Simulation summary

According to LAK, rhombohedral Al4As3Sb (space group R3m, #160) (under uniaxial strain of +1% in the [0001] direction) has an effective mass of electrons of 0.35 m0.
At the HSE06+D3(BJ) level, triclinic C20H20S2 (space group P-1, #2) (at 2 gigapascals) (remark: doubtful) shows an effective mass of electrons of 2.17 m0.
According to TM, KAlSeS (space group P-1) (P-1 order with 43% unlike pairs) has an effective mass of electrons of 0.31 m0.
According to r²SCAN, tetragonal NbRb2SeCl5 (space group I4mm, #107) (remark: doubtful) has an effective mass of electrons of 2.06 m0.
At the vdW-DF2 level, BaLa2O4 (space group Cmcm) (+1.5% uniaxial strain along [100], other dimensions held) shows an effective mass of electrons of 0.81 m0.
According to r²SCAN+rVV10, C4H11NO2Se (space group Pmn21) (on the lattice of C4H11NO2S) has an effective mass of electrons of 1.00 m0.
At the r²SCAN+rVV10+SOC level, rhombohedral Ge4SSe2Te (space group R3m, #160) (remark: doubtful: the gap is so narrow that the bands may be inverted) shows an effective mass of electrons of 0.28 m0.
At the TASK level, monoclinic Ga4TeSe3 (space group Cm, #8) (remark: doubtful) shows an effective mass of electrons of 0.34 m0.
At the GGA-PBEsol level, NaO2I (space group C2/c) shows an effective mass of electrons of 0.55 m0.
At the HSE06+D3 level, triclinic C12H10As2Te2 (space group P1, #1) shows an effective mass of electrons of 1.89 m0.
At the SOGGA level, monoclinic AlGaO3 (aluminum gallium oxide) (space group C2/c, #15) (-1.6% equibiaxial strain in (001)) shows an effective mass of electrons of 0.33 m0.
According to r²SCAN+D3(BJ), monoclinic C9H4ClN3S2 (space group P21/c, #14) has an effective mass of electrons of 5.26 m0.
According to r²SCAN-L, AgAlTe2 (space group I-42d) (+3% biaxial strain in the (100) plane) has an effective mass of electrons of 0.14 m0.
At the r²SCAN+D3(BJ) level, triclinic C8H12S4 (space group P-1, #2) (at 3 gigapascals) shows an effective mass of electrons of 1.59 m0.
At the GGA-PBEsol level, orthorhombic Ba3SrPb2O8 (barium strontium lead oxide) (space group Amm2, #38) shows an effective mass of electrons of 0.42 m0.
At the TM level, triclinic C20H28Se4 (space group P-1, #2) (constrained to the C20H28S4 lattice) shows an effective mass of electrons of 1.28 m0.
At the GGA-PBEsol level, tetragonal AlGeTaO6 (space group P42nm, #102) (under uniaxial strain of +2% in the [001] direction) shows an effective mass of electrons of 0.69 m0.
At the r²SCAN level, tetragonal hafnium diselenide (space group P42/nmc, #137) shows an effective mass of electrons of 0.46 m0.
At the r²SCAN+D4 level, orthorhombic AlGa2Sb2P (space group Imm2, #44) shows an effective mass of electrons of 0.26 m0.
At the r²SCAN+rVV10 level, CdSb4Te7 (space group P-3m1) (remark: doubtful: the gap is so narrow that the bands may be inverted) shows an effective mass of electrons of 0.16 m0.
At the GGA-PBEsol level, rhombohedral aluminum hydride (space group R-3c, #167) shows an effective mass of electrons of 0.32 m0.
At the r²SCAN+rVV10 level, rhombohedral HfZrSnS6 (hafnium zirconium tin sulfide) (space group R-3, #148) shows an effective mass of electrons of 0.56 m0.
At the GGA-PBEsol level, orthorhombic Ca2Ga2O5 (calcium gallium oxide) (space group Ima2, #46) shows an effective mass of electrons of 0.31 m0.
At the v2-sregTM level, monoclinic Ag3ScAs2O8 (space group C2/m, #12) shows an effective mass of electrons of 0.37 m0.
According to r²SCAN, tetragonal sodium hexafluoroaluminate (space group I4/mmm, #139) (at 15 gigapascals) has an effective mass of electrons of 0.61 m0.
According to r²SCAN-L, monoclinic Sb4Se2S3 (space group C2/c, #15) (remark: doubtful) has an effective mass of electrons of 0.78 m0.
According to HSE, tetragonal SnAl4GeTe2 (space group I-4, #82) (+2.4% strain along [110], no Poisson relaxation) has an effective mass of electrons of 0.18 m0.
According to r²SCAN, delafossite LaCuO2 (space group R-3m) has an effective mass of electrons of 0.74 m0.
According to HSE06+D3, monoclinic C3F5AuClN (space group P21/m, #11) (remark: doubtful) has an effective mass of electrons of 2.87 m0.
At the MS-PBEl level, hexagonal SnZnSSe (space group P63mc, #186) (-0.5% equibiaxial strain in (0001)) shows an effective mass of electrons of 0.45 m0.
At the WC level, In2TiF6 (space group C2/m) shows an effective mass of electrons of 1.25 m0.
At the HSE level, rhombohedral In4P3As (space group R3m, #160) shows an effective mass of electrons of 0.07 m0.